Calculated properties

- Rh2CuGe (Fm-3m, No. 225), (100)-oriented surface, top layer a half-occupied layer of CuGe, then 2 Rh: r2SCAN work function 4.57 eV
- HTeO3 (Pna21), N on O's site, site 4a at 0.23 0.0 0.68: HSE06 transition level above valence band (+1/0) 0.75 eV, transition level below conduction band (+1/0) 3.21 eV, transition level above valence band (0/-1) 1.02 eV, transition level below conduction band (0/-1) 2.94 eV